Simulation summary

| formula | symmetry | case | theory | remark | result |
|---|---|---|---|---|---|
| zinc-blende ZnS | - | point defect V$_\text{S}$, spin state with total moment 1 μB for defect charge -1 and 0 μB for defect charge -2 | r2SCAN + one-dimensional multiphonon theory with HSE06 coupling | other routes probably dominate; such values missed their lab check badly, and real capture can be far faster | direct nonradiative multiphonon electron capture cross section at room temperature, initial charge state -1 6.9e-21 cm² |
| diamond cubic Si | - | Bi$_\text{Si}$-Si$_\text{i}$ pair, total magnetic moment 1 μB for q = +2 and 0 μB for q = +1, metastable configuration at q = +1 | HISS + one-dimensional multiphonon theory with HSE06 coupling | one charge is never the lowest (negative U); it has rearranged away from the named sites; the pair isn't bound at some charges; from an extrapolated curve; such values missed their lab check badly, and real capture can be far faster | direct multiphonon hole capture cross-section at room temperature, charge state +1 2.1e-17 cm² |
| α-quartz SiO$_2$ | P3$_2$21 | point defect Tc$_\text{Si}$, spin state with total moment 4 μB for defect charge -1 and 3 μB for defect charge -2 | HSE06 + one-dimensional multiphonon theory | the repulsion is overstated; depends on where the coupling is taken; such values missed their lab check badly, and real capture can be far faster | direct nonradiative multiphonon electron capture cross section at room temperature, initial charge state -1 1.4e-19 cm²; direct nonradiative multiphonon electron capture cross section at T = 150 K, initial charge state -1 5.2e-21 cm²; direct nonradiative multiphonon electron capture cross section at T = 450 K, initial charge state -1 6.2e-19 cm²; direct multiphonon electron capture coefficient at room temperature for the defect in charge state -1 2.3e-12 cm³/s; apparent activation energy for thermally activated electron capture, from σ$_n$(T) near 300 K, capture at charge -1 0.11 eV |
| HfZrO$_4$ | Pc | Ta$_\text{Hf}$-H$_\text{i}$ pair, spin state with total moment 0 μB for defect charge -2 and 1 μB for defect charge -3 | DD-r2SCAN + one-dimensional multiphonon theory with HSE06 coupling | from an extrapolated curve; such values missed their lab check badly, and real capture can be far faster | direct nonradiative multiphonon electron capture cross section at room temperature, initial charge state -2 1.8e-18 cm² |
| wurtzite AlN | P6$_3$mc | point defect Mo$_\text{Al}$, spin state with total moment 0 μB for defect charge +3 and 1 μB for defect charge +2 | HISS + one-dimensional multiphonon theory with HSE06 coupling | other routes probably dominate; the repulsion is overstated; such values missed their lab check badly, and real capture can be far faster | direct multiphonon hole capture cross-section at room temperature, charge state +2 6.9e-24 cm² |
| β-Si$_3$N$_4$ | - | Hf$_\text{Si}$-Mg$_\text{Si}$ pair, spin state with total moment 0 μB for defect charge 0 and 1 μB for defect charge -1 | HSE06 + one-dimensional multiphonon theory | one vibration describes it poorly; other routes probably dominate; such values missed their lab check badly, and real capture can be far faster | direct multiphonon hole capture cross-section at room temperature, charge state -1 7e-18 cm²; direct multiphonon hole capture cross-section at 150 K, charge state -1 7.2e-22 cm²; direct multiphonon hole capture cross-section at 450 K, charge state -1 1.8e-16 cm²; hole capture coefficient C$_p$ at room temperature by direct multiphonon capture, initial charge state -1 8.1e-11 cm³/s; E$_a$ of the hole-capture cross-section σ$_p$(T) around 300 K (initial charge state q = -1) 0.25 eV |
| monoclinic ZrO2 | P21/c | N on O's site, on the O site with 3 Zr neighbours at a mean 2.09 Å, net spin 1 μB at charge +2 and 0 μB at charge +1, in a metastable form at charge +1 | HSE06 + one-dimensional multiphonon theory | it has rearranged away from the named sites; one charge is never the lowest (negative U); the host also self-traps holes; from an extrapolated curve; such values missed their lab check badly, and real capture can be far faster | direct multiphonon hole capture cross-section at room temperature, charge state +1 4.3e-20 cm²; direct multiphonon hole capture cross-section at 150 K, charge state +1 6.2e-21 cm²; direct multiphonon hole capture cross-section at 450 K, charge state +1 1e-19 cm²; hole capture coefficient C$_p$ at room temperature by direct multiphonon capture, initial charge state +1 2.8e-13 cm³/s; E$_a$ of the hole-capture cross-section σ$_p$(T) around 300 K (initial charge state q = +1) 0.06 eV |
| tetragonal GeO$_2$ | - | point defect Ga$_\text{Ge}$, spin state with total moment 1 μB for defect charge 0 and 0 μB for defect charge -1 | HSE06 + one-dimensional multiphonon theory | from an extrapolated curve; near or past the s-wave limit, so it only shows fast capture; such values missed their lab check badly, and real capture can be far faster | direct multiphonon hole capture cross-section at room temperature, charge state -1 2.6e-14 cm²; direct multiphonon hole capture cross-section at 150 K, charge state -1 1.2e-14 cm²; direct multiphonon hole capture cross-section at 450 K, charge state -1 4.6e-14 cm²; hole capture coefficient C$_p$ at room temperature by direct multiphonon capture, initial charge state -1 2.7e-07 cm³/s; E$_a$ of the hole-capture cross-section σ$_p$(T) around 300 K (initial charge state q = -1) 0.04 eV |
| cubic diamond (C) | - | point defect Zr$_\text{C}$, spin state with total moment 0 μB for defect charge 0 and 1 μB for defect charge -1 | HSE06 + one-dimensional multiphonon theory | such values missed their lab check badly, and real capture can be far faster | direct nonradiative multiphonon electron capture cross section at room temperature, initial charge state 0 1.6e-15 cm²; direct nonradiative multiphonon electron capture cross section at T = 150 K, initial charge state 0 1.3e-15 cm²; direct nonradiative multiphonon electron capture cross section at T = 450 K, initial charge state 0 1.5e-15 cm²; direct multiphonon electron capture coefficient at room temperature for the defect in charge state 0 2.7e-08 cm³/s; apparent activation energy for thermally activated electron capture, from σ$_n$(T) near 300 K, capture at charge 0 0.00 eV |
| ferroelectric orthorhombic HfO$_2$ | - | point defect W$_\text{Hf}$, spin state with total moment 1 μB for defect charge +1 and 2 μB for defect charge 0 | DD-r2SCAN + one-dimensional multiphonon theory with HSE06 coupling | other routes probably dominate; such values missed their lab check badly, and real capture can be far faster | direct nonradiative multiphonon electron capture cross section at room temperature, initial charge state +1 4.4e-24 cm² |
| zinc-blende GaAs | F-43m | Cu on Ga's site, net spin 2 μB at charge 0 and 1 μB at charge -1 | r2SCAN + one-dimensional multiphonon theory with HSE06 coupling | depends on the cell's size; from an extrapolated curve; such values missed their lab check badly, and real capture can be far faster | direct multiphonon hole capture cross-section at room temperature, charge state -1 2.7e-14 cm² |
| cubic GaP | - | point defect Ni$_\text{Ga}$, spin state with total moment 2 μB for defect charge -1 and 1 μB for defect charge -2 | HISS + one-dimensional multiphonon theory with HSE06 coupling | other routes probably dominate; such values missed their lab check badly, and real capture can be far faster | direct nonradiative multiphonon electron capture cross section at room temperature, initial charge state -1 9.2e-23 cm² |